Simulation summary

| Crystal | Space group | System | Functional | Remark | Result |
|---|---|---|---|---|---|
| monoclinic LiPbBr3 | No. 11 | Zn dopant on a Li site, 1 in 6 | r²SCAN | - | theoretical widest band gap in the vicinity of the Fermi level 3.400 eV; theoretical energy of the lowest unoccupied state relative to the highest occupied state 0.000 eV |
| K2NaAlP2 | Ibam | Ba substituting for K, 1 in 8 | r²SCAN | doubtful: the moment doesn't fit the electron count, so bands are partly filled on this k-mesh | net magnetic moment of the simulation cell (spin only) 0.864 Bohr magnetons; maximum local spin moment 0.128 Bohr magnetons |
| tetragonal ScZr3Cu4(110) | No. 123 | 9.1 Å film | optB88-vdW | - | electron work function 3.82 eV |
| orthorhombic PbVO3Cl | No. 62 | - | HSE06 | - | volume per atom 17.2 Å3/atom |
| Ga3TeSeS | - | two-dimensional (2D) nanosheet | HSE06 | - | lattice parameter a 3.832 Å; unit-cell edge length b 19.80 Å; vertical distance between the top and bottom atoms 4.948 Å |
| hexagonal Ta4AlB10 | No. 191 | Nb dopant on a Ta site (site 1 of 2), 25% Nb | r²SCAN | - | electronic density of states near the Fermi level (within about 0.4 eV) 0.245 states/eV per atom |
| monoclinic Ba8ZnGa2(110) | No. 12 | 16.4 Å film | PBEsol | - | mean NN distance 3.314 Å; z_max − z_min of the slab's atomic positions 16.08 Å; shortest interatomic distance 3.186 Å |
| Sc3In3TiSe8 | R-3m | - | HSE06 | - | theoretical energy of the lowest unoccupied state relative to the highest occupied state 0.180 eV |